Calculations on the (1 0 0) face of Pd₂PtGe₂ (palladium platinum germanide) in Cmc2₁ (t_film = 7.6 Å) with r2SCAN meta-GGA yield a theoretical energy gap of 0.00 eV. Calculations on CsLiCdO₂ (cesium lithium cadmium oxide) in P1̄ with DFT (PBEsol) (remark: doubtful: it relaxed to a cell whose proportions differ from the given one's by over 8%) yield a theoretical energy gap of 1.58 eV. Calculations on the (1 1 1) face of Cu3Au-type Mn₃Sb (t_film = 8.7 Å) with HSE06 hybrid DFT yield a theoretical energy gap of 0.00 eV. Calculations on the (1 0 0) face of DyCo₂Si₂ (dysprosium cobalt silicide) in I4/mmm (t_film = 7.7 Å) with DFT (PBEsol) yield a net magnetization of 0.95 μB per atom. With r²SCAN+rVV10, we obtain for CaCu₂Si (calcium copper silicide) in P6₃/mmc a cell volume per atom of 17.5 Å³/atom. Calculations on a V_Al[0] center (site 1 of 2) in Al₂As₆BGa₃ in C2 (72-atom supercell) with r2SCAN meta-GGA yield a mean radial displacement of the defect's first coordination shell (positive outward) of -0.203 Å and a largest displacement magnitude among host-lattice atoms of 0.273 Å. With DFT (PBEsol), we obtain for the (100) surface of KLi2SbSe4 in I-42m (10.5 Å film) a CBM depth below vacuum of 4.39 eV. Calculations on the (1 0 0) face of ordered In₀.₂Ga₀.₄Al₀.₄P in I4̄m2 (t_film = 5.9 Å) with DFT (PBEsol) yield an ionization energy of 5.27 eV. With mBEEF, we obtain for a Cu_Co center in CoPtO₄ (cobalt platinum oxide) in I4₁md (site fraction 1/4) a density of electronic states g(E) within roughly 0.4 eV on either side of the Fermi level of 0.440 states/eV per atom, a spin polarization near the Fermi level of -36.07 %, a total spin magnetic moment of the cell of 9.346 μ_B and a maximum spin magnetic moment on a single atom of 2.493 μ_B. Calculations on Bi substituting for Mg (site 1 of 3) in wadsleyite (Mg2SiO4) in Imma (1 in 8) with r2SCAN meta-GGA yield a ΔE_sub of 8.38 eV. Calculations on the (1 0 0) face of YMn₂B₂ (yttrium manganese boride) in I4/mmm (t_film = 3.4 Å) with PBEsol+SOC yield a surface formation energy of 2.54 J/m^2. Calculations on the (1 1 0) face of Ti₃TaRu₂ intermetallic in P4/mmm (t_film = 4.3 Å) with SevenNet-l3i5 (machine-learned potential) yield a surface formation energy of 1.87 J/m^2. Calculations on the (0 1 0) face of Ca₃Pd₄Sn₂ intermetallic in C2/m (t_film = 6.8 Å) with vdW-DF2 yield a WF of 4.04 eV. Calculations on the (1 0 0) face of Sc₅Se₄Si in I4/m (t_film = 8.6 Å) with HSE06 hybrid DFT yield a density of electronic states g(E) within roughly 0.2 eV on either side of the Fermi level of 0.388 states/eV per atom. Calculations on a V_Zr[0] center in BTeZr₂ in P6₃/mmc (32-atom simulation cell, with respect to the elemental phases) with HSE06 hybrid DFT (remark: doubtful: it includes the strain energy of another functional's geometry) yield a defect formation energy of 5.76 eV. Calculations on the (3 1 1) face of L12 Rh₃V (t_film = 4.5 Å) with r²SCAN+D3(BJ) yield a WF of 4.87 eV.